Li2Ti7Nb6O30 (P3), -1.5% uniaxial strain along [1-100]
functional: SCAN+rVV10
remark: doubtful
mean electron effective mass: 2.29 electron masses

GaHgCdCuTe4 (I-4, tetragonal)
functional: B1WC
computed band gap: 0.8 eV

TaNb2Ru8Co (Cm)
functional: WC
density of states within about 0.4 eV of the Fermi level: 1.157 states/eV per atom

Zn4O3S (I-42m), -1.6% uniaxial strain along [110]
functional: HSE06
computed smallest direct gap: 2.255 eV
hole mass (harmonic mean over directions): 0.630 m_e
energy relative to the unstrained cell: 1.413 meV/atom
uniaxial stress, positive in tension: -1.902 GPa

Ni4MgSb2 (R-3m, rhombohedral)
functional: HSE06
remark: doubtful: it relaxed to a cell whose proportions differ from the given one's by over 8%
volume: 16 Å³ per atom

GaAl5P5As (Pmm2, orthorhombic)
functional: GFN1-xTB (tight binding)
volume: 22 Å³ per atom

C12O12Ru4S4 (I-43m, cubic)
functional: DD-r2SCANH
computed band gap: 4.7 eV

Cr2WV2 (R-3m, rhombohedral)
functional: r2SCAN
density: 9.980 g/cm³
mean distance to the nearest neighbour: 2.547 Å
lattice constant a: 4.171 Å
lattice constant c: 12.91 Å
mean distance from the Cr site to its 8 nearest neighbours: 2.559 Å

GaInPSb (P3m1, trigonal)
functional: LDA
density of states within about 0.2 eV of the Fermi level: 0.154 states/eV per atom
mean Fermi velocity: 3.300 10⁵ m/s

Fe2SrBaO6 (P4/mmm, tetragonal), spins 120° spiral
functional: WC
largest spin moment on one atom: 2.728 μB

Y2CF2 (P-3m1, trigonal)
functional: SevenNet-0 (machine-learned potential)
volume: 15 Å³ per atom

CuZnCa2O4 (Cmmm, orthorhombic)
functional: r2SCAN
density of states within about 0.2 eV of the Fermi level: 0.078 states/eV per atom

B20 CoGe (P213, cubic)
functional: PET-OMat-S (machine-learned potential)
formation energy: -0.2 eV per atom

A15 Nb3Al (Pm-3n), -1% uniaxial strain along [001]
functional: r2SCAN+SOC
volume: 17 Å³ per atom

Pd3Au4FeMn (P1, triclinic)
functional: PBEsol
density of states within about 0.4 eV of the Fermi level: 0.570 states/eV per atom
spin polarisation near the Fermi level: -43.93 %
largest spin moment on one atom: 3.945 μB

AuSrGe3 (I4mm, tetragonal)
functional: r2SCAN
remark: without LO-TO splitting
highest zone-center phonon frequency: 220 cm⁻¹